| Formula | Symmetry | Case | Theory | Remark | Result |
|---|---|---|---|---|---|
| aluminium monotelluride | Fm-3m | uniaxially strained by +0.75% along [001] | LDA | - | electronic density of states near the Fermi level (within about 0.2 eV) 0.432 states/eV per atom; average band velocity magnitude at E_F 10.02 10⁵ m/s; elastic strain energy 0.404 meV per atom; uniaxial stress σ (positive in tension) 0.792 GPa |
| Ti3MoRu2 | P4/mmm | - | LDA | - | electronic density of states near the Fermi level (within about 0.2 eV) 0.685 states/eV per atom |
| Al4N2PAs | R3m | - | r2SCAN | - | electronic density of states near the Fermi level (within about 0.2 eV) 0.074 states/eV per atom |
| Hf2Ru | P-3m1 | - | HSE06 | - | electronic density of states near the Fermi level (within about 0.2 eV) 0.980 states/eV per atom |
| SrCo3Ga2 | P6/mmm | on the lattice of SrIr3Ga2 | SCAN+rVV10 | - | electronic density of states near the Fermi level (within about 0.2 eV) 0.897 states/eV per atom; spin polarization P close to the Fermi level -61.52 %; maximum site-projected spin moment 1.577 Bohr magnetons |
| Cu2In | R3m | - | HSE06 | doubtful | electronic density of states near the Fermi level (within about 0.2 eV) 0.249 states/eV per atom; average band velocity magnitude at E_F 11.95 10⁵ m/s |
| Rh3PtGa2 | P-3m1 | - | PBEsol | - | electronic density of states near the Fermi level (within about 0.2 eV) 0.552 states/eV per atom; Voigt–Reuss–Hill shear modulus 46.73 GPa; Hill-averaged Young's modulus 131.3 GPa; c11 322.4 GPa; c12 231.2 GPa; c13 146.8 GPa |
| Ta2NbWRu2 | Cmmm | uniaxially strained by +3% along [001] | LDA | - | electronic density of states near the Fermi level (within about 0.2 eV) 0.685 states/eV per atom |